Computed values

When CoSi2 [#225] (fluorite-type structure, in compression along [100], other stresses relaxed) is calculated with r2SCAN, the transverse strain (perpendicular to the load and to [010], at 0.8% compressive strain) is 0.3 %, the transverse strain (perpendicular to the load and to [010], at 2% compressive strain) is 0.8 %, the transverse strain (perpendicular to the load and to [010], at 4% compressive strain) is 1.5 %, the transverse strain (perpendicular to the load and to [010], at 6% compressive strain) is 2.3 %, the transverse strain (perpendicular to the load and to [010], at 8% compressive strain) is 3.1 % and the transverse strain (perpendicular to the load and to [010], at 10% compressive strain) is 3.9 %.
When the gas-phase ion-pair formation e⁻ + Ir(dmae) → Ir⁻ + dmae⁺ (rearranged) + e⁻ (dmae: 2-dimethylaminoethoxo) is calculated with r2SCAN-D4//ωB97X-D3(BJ) (remark: not checked against measurements), the thermochemical threshold energy at 0 K is 6.89 eV.
We ran DD-PBE0 on HSE06 geometries on Ga on In's site in bixbyite In2O3 [Ia-3] (charge +1, spin 1/2, on the In site with 6 O at a mean 2.18 Å, about C1 symmetry, nucleus: In with 5 O at 2.09 to 2.19 Å, 2.54 Å from the atom with the most spin) (remark: the isotropic part lacks core polarization) and found that its isotropic ¹¹⁵In hyperfine coupling a is -219 MHz and its axial ¹¹⁵In hyperfine coupling b (A∥ = a + 2b) is -2.33 MHz.
When TaPt2 [#63] (r2SCAN structure, axes c < b < a) is calculated with r2SCAN, the product ρλ of resistivity and mean free path (constant mean free path, along a) is 18.8 ×10⁻¹⁶ Ω m², the product ρλ of resistivity and mean free path (constant mean free path, along b) is 15.8 ×10⁻¹⁶ Ω m², the product ρλ of resistivity and mean free path (constant mean free path, along c) is 13.7 ×10⁻¹⁶ Ω m² and the product ρλ of resistivity and mean free path (constant mean free path, from the conductivity's mean over directions) is 15.8 ×10⁻¹⁶ Ω m².
We ran RPBE//r2SCAN+rVV10 on structurally rearranged OH-functionalized amorphous InGaZnO4 that has adsorbed 1.7 HF molecules per square nanometer (1.16 nm² cell) (remark: a rebuilt layer, which a real surface needn't reach; one patch of a glass that a learned potential made) and found that its shift of the vacuum level from the unmodified surface (against the potential deep in the slab) is 0.03 eV.
We ran HSE06 on r2SCAN geometries on a Ga atom (neighbours O at 1.82, 1.85, 1.86 and 1.89 Å; nearest metal Ga at 3.14 Å; 4.35 Å from the defect) at an O vacancy (charge +1; the missing O was bonded to 1 In and 2 Ga; nearest metals In at 1.2 Å, Ga at 2.6 Å, Ga at 3.1 Å, Ga at 3.3 Å and Zn at 3.4 Å) in non-crystalline In–Ga–Zn oxide with [In]:[Ga]:[Zn] = 1:4:1 (remark: a learned potential made the glass; this form is never the stable one in HSE06) and found that its net s spin on the atom (in its PAW sphere) is 0.002 electrons, its net p spin on the atom (in its PAW sphere) is 0.003 electrons and its net d spin on the atom (in its PAW sphere) is 0.002 electrons.
We ran optB88-vdW//rev-vdW-DF2 on the surface reaction CH3C(C)O* + O* ⟶ CH2C(C)O* + OH* on the Ru(10-15) slab (remark: not checked against measurements) and found that its reaction energy (each species adsorbed separately) is 0.07 eV.
We ran RPBE//rev-vdW-DF2 on atomic C adsorbed on Si-terminated MnP-type RhSi(011) (axes b < a < c) (remark: the same calculation in rev-vdW-DF2 missed its lab check) and found that its formation energy (against CH4(g) and H2(g)) is 3.13 eV.
We ran HSE06-D3(BJ)//r2SCAN+rVV10 with a ωB97M-V cluster correction on the etch step (*Ge)2(*GeH)GeH + HF(g) → (*Ge)(*GeH)GeHF + *GeH (HF breaking the Ge-Ge back bond) on Ge(100)-2×1 with the dangling bond of every dimer atom saturated by one H (1.28 nm² cell) (remark: not checked against measurements) and found that its adsorption energy before reaction (negative if bound) is -0.20 eV and its reaction energy (from the separated reactants to the product) is 0.40 eV.
When rhombohedral InGaZnO4 (R3m) with Ge substituting for 11.1% of the Zn (1.4×10²¹ dopants per cm³) (crystal with Ga and Zn in separate layers, periodic array of neutral dopants, at the undoped r2SCAN lattice, no spin-orbit coupling) is calculated with LAK on r2SCAN geometries (remark: the same calculation in HSE06 missed its lab check), the rise of the absorption edge (undoped host with as many electrons in rigid bands) is 1.854 eV, the optical effective mass (undoped host with as many electrons in rigid bands) is 0.627 m_e and the unscreened plasma energy (undoped host with as many electrons in rigid bands) is 2.45 eV.
We ran RPBE//r2SCAN+rVV10 on a full inhibitor layer of butanethiol (bound by BuSH → C4H9S* + H*) on bare NiSi(010), in the setting Pnma, whose b is the shortest axis (1.13 nm² cell, 4.4 molecules per nm²) (remark: r2SCAN+rVV10 missed its lab check on layers' densities and losses; the slab has a lower form) and found that its mean reaction energy per molecule is -0.37 eV and its reaction energy of putting back the most weakly held molecule is 0.03 eV.
When the reaction Mo(NH)F* → Mo(HF)N* on Mo/N-terminated β-Mo2N(001) is calculated with harmonic transition-state theory on r2SCAN+rVV10//rev-vdW-DF2 (remark: the same calculation in rev-vdW-DF2 missed its lab check on barriers; the barrier may be far too high, as the path may not begin at the reactant's lowest pose), the log10 of the forward rate constant in s⁻¹ (200 °C) is -11.9, the log10 of the forward rate constant in s⁻¹ (300 °C) is -7.5, the log10 of the forward rate constant in s⁻¹ (400 °C) is -4.4 and the log10 of the backward rate constant in s⁻¹ (300 °C) is 10.0.
When carbon on the arsenic sublattice at the Ga-core 30° Shockley partial dislocation in GaAs [#216] (Burgers vector 1/6⟨112⟩, line along ⟨110⟩, glide plane (111), core structure: glide set, with its core atoms paired along the line, one defect per 16.0 Å of line) is calculated with r2SCAN, the distance from C to its nearest atom (in the bulk, charge -1) is 2.04 Å and the Löwdin charge of C (in the bulk, charge -1) is -0.75 e.
We ran r2SCAN+rVV10 on the reaction MoCl5 → MoCl4* + Cl* at a full inhibitor layer of trimethoxy(propyl)silane (bound by Si(nPr)(OMe)3 → SiC5H13O2* + CH2O* + ½ H2; 2.0 per nm²), less one molecule per cell, on W (110), bare (1.48 nm² cell) (remark: not checked against measurements; from a constrained structure, not a true saddle; other bonds change too; the reference layer relaxed to a lower form) and found that its transition-state energy (relative to the separated reactants) is -6.29 eV, its activation barrier (from the adsorbed state) is 0.50 eV and its shift of the transition-state energy by the inhibitor (inhibited less uninhibited surface, each at its best site) is 0.47 eV.
When Hf0.5Zr0.5O2 (Pbcn, SG 60) with titanium at 25% of cation sites (stress-free, one quasi-random Hf12Zr12Ti8O64 cell) is calculated with r2SCAN+rVV10, the effective coordination number of O is 2.8 and the mean bond length of O is 2.044 Å.
When substitutional Pd (PdSi) in Si-I (in its lowest form at each charge) is calculated with HSE06 (remark: the spin is unsure), the lowest principal value of the elastic dipole (positive if it expands the crystal) (charge 0) is -6.5 eV, the middle principal value of the elastic dipole (positive if it expands the crystal) (charge 0) is -6.2 eV and the highest principal value of the elastic dipole (positive if it expands the crystal) (charge 0) is 8.7 eV.
We ran rev-vdW-DF2 on Ni(cyclo[CCHCHCHCH])(CH2CHCH2) adsorbed on Al/Ni-terminated NiAl(110) precovered with 0.6 Ni(Cp) per nm² (1.64 nm² cell) and found that its shortest bond from adsorbate Ni to surface Ni is 2.42 Å, its shortest bond from adsorbate Ni to surface Al is 2.72 Å, its shortest bond from adsorbate C to surface Ni is 2.02 Å, its shortest bond from adsorbate C to surface Al is 2.24 Å, its longest Ni-C bond length within the adsorbate is 2.11 Å and its longest C-C bond length within the adsorbate is 1.48 Å.
When the asymmetric 22.6° grain boundary (13 -11 3)/(7 13 -9) (Σ13) in fcc Cu is calculated with r2SCAN (remark: not checked against measurements), the grain boundary energy is 0.79 J/m².
When substitutional Au (AuFe) in bcc Fe [#229] is calculated with RPBE (remark: this method missed its lab check), the isotropic principal value of the elastic dipole (positive if it expands the crystal) is 14.0 eV.
When a Rh monovacancy (VRh) in Rh2Si [#62] is calculated with r2SCAN + transition-state theory with r2SCAN vibrations (remark: this method missed its lab check on diffusion in compounds), the log10 of the defect's own diffusion coefficient in cm²/s at 300 °C (along a) is -14.8.
When the gas-phase dissociative ionization e⁻ + iBu → iPr⁺ + CH2 + 2 e⁻ (parent molecule: isobutyl radical) is calculated with B2GP-PLYP-D3(BJ)//ωB97X-D3(BJ) (remark: not checked against measurements), the thermochemical threshold energy at 0 K is 11.35 eV.
We ran CCSD(T)//ωB97X-D3(BJ) on the gas-phase dissociative electron attachment e⁻ + InMeBr → InBr + CH3⁻ (remark: not checked against measurements) and found that its thermochemical threshold energy at 0 K is 0.50 eV.
When the gas-phase dissociative ionization e⁻ + WO2H(OiPr) → WO2(OiPr) + H⁺ + 2 e⁻ is calculated with B2GP-PLYP-D3(BJ)//ωB97X-D3(BJ) (remark: not checked against measurements), the thermochemical threshold energy at 0 K is 17.03 eV.
We ran RPBE//rev-vdW-DF2 on the reaction SiClI3* → SiI3* + Cl* on Si-terminated PtSi(011) (axes b < a < c) (remark: the path may rise further; it probably has a faster way to split; only an estimate, as no saddle converged) and found that its energy of the transition state relative to the gas-phase reactant is 0.42 eV.
When the aqueous species Au(C3H4N2)(OH)(H2O)2²⁺ (square planar, singlet, ligand bound by 1 ring N, protonated at ring N; ligand, in any protonation state: pyrazole) is calculated with B3LYP-D4/C-PCM with no outer waters, the O-H bond length of the most positive H is 0.979 Å, the zero-point energy is 365.7 kJ/mol and the coordination number of Au is 4.
When the Frank partial of vacancy type in BAs [F-43m] (Burgers vector 1/3⟨111⟩, line along ⟨110⟩, fault plane (111), core structure: 5/7 ring, with every atom fourfold, dipole array with cores 14 Å apart) is calculated with r2SCAN (remark: not checked against measurements), the lowest change in an atom's Voronoi volume from the bulk (at the As core) is -11.3 % and the highest change in an atom's Voronoi volume from the bulk (at the As core) is 17.3 %.
We ran r2SCAN ΔSCF on r2SCAN+rVV10 geometries on a C atom (in a molecule with no bond to the surface; bonded to H and 2 N; C-N 1.33 Å) of intact adsorbed 1,2,4-triazole on amorphous SiO2 with 4.1 OH per nm² (coverage 0.69 per nm²) (remark: its lab check passed, but had no case like this; one small patch, and a learned potential made the glass; the surface is metastable, as it has a lower form) and found that its core-level C 1s binding energy (from the vacuum level of the adsorbate-free surface, calibrated to one measured line) is 292.88 eV.
When Ir/1H-MoS2 free-standing monolayer with a four-S vacancy cluster made of two adjacent empty columns (one Ir atom) (where it lands, in a periodic sheet of 77 atoms) is calculated with HSE06+rVV10 on r2SCAN+rVV10 geometries, the highest filled level relative to the vacuum (on the atom's side) is -5.91 eV and the lowest empty level relative to the vacuum (on the atom's side) is -4.94 eV.
We ran r2SCAN on r2SCAN+rVV10 geometries on the reaction Si-CH3 + HF → Si-F + CH4 of one molecule with one Si-CH3 bond in hydrogenated amorphous silicon carbonitride (SiCN:H) with 39% H (modelled as Si36N22C28H54) (lowest found in a search over such bonds) (remark: the same calculation in r2SCAN+rVV10 missed its lab check on reaction energies; the glass is a bond-switching model) and found that its reaction energy (from the free gas and the empty glass, with the by-product removed to the gas, negative if favourable) is -2.37 eV.
We ran PBE0-D3(BJ)//ωB97X-D3(BJ) on the polar dissociation of an isolated Ru(CO)4(PF3) molecule to Ru(CO)3(PF3)⁻ and CO⁺ by electron impact (remark: not checked against measurements) and found that its thermochemical threshold energy at 0 K is 13.39 eV.
We ran r2SCAN+rVV10 on polar orthorhombic (space group No. 29) ZrO2 with Y on 6.25% of cation sites, compensating V_O on 1.56% and uncompensated V_O on 3.12% of O sites (stress-free, one quasi-random Zr30Y2O61 cell, single domain, axis 1 the long one and 3 along the polarization as counted from fluorite) (remark: not checked against measurements) and found that its elastic constant C11 is 348 GPa, its elastic constant C22 is 358 GPa, its elastic constant C33 is 347 GPa, its elastic constant C23 is 119 GPa, its elastic constant C13 is 113 GPa and its elastic constant C12 is 140 GPa.
When the reaction Ru(dmbd)(CO)3 → Ru(dmbd)(CO)2* + CO (Ru(dmbd)(CO)3 = tricarbonyl(2,3-dimethylbutadiene)ruthenium) on OH-terminated wz-CoO(0001), 5.7 bridge-bonded OH per nm², a model for cobalt's native oxide (1.40 nm² cell, gas at 10 Pa) is calculated with transition-state theory on rev-vdW-DF2//r2SCAN+rVV10 (remark: this method missed its lab check on sticking probabilities; a lower path may exist; this method nearly closes the oxide's gap), the log10 of the net rate per site in s⁻¹, ignoring competing reactions (150 °C) is -9.2, the log10 of the net rate per site in s⁻¹, ignoring competing reactions (250 °C) is -7.9, the log10 of the net rate per site in s⁻¹, ignoring competing reactions (350 °C) is -6.9 and the log10 of the net rate per site in s⁻¹, ignoring competing reactions (450 °C) is -6.2.